DFT (r2SCAN) run on Ru2MnAl (Fm-3m), (111) surface, ending in half a plane of Mn over Ru finished: WF = 4.0 eV
r2SCAN+U run on LuFe0.25Ni0.75O3 (Pnma, #62), randomly mixed alloy finished: average magnitude of the local Fe spin moment (atomic spheres) = 3.71 Bohr magnetons, average magnitude of the local Ni spin moment (atomic spheres) = 1.23 Bohr magnetons
r2SCAN with HSE06 band edges run on SrCu2GeSe4 (Ama2, #40), Al-on-Ge substitution (AlGe), in the growth that favours it most finished: defect formation energy of the 0 charge state for EF at the valence band edge = 1.02 eV, defect formation energy of the -1 charge state for EF at the valence band edge = 1.11 eV
r2SCAN+rVV10 run on BaCoGa (P21/m) finished: E_exf = 33.0 meV/Å², exfoliation energy per atom = 104 meV per atom, monolayer density of states at the Fermi level = 0.55 per eV per atom, Φ_monolayer = 2.44 eV, net magnetisation M of the isolated layer = 1.4 μB per formula unit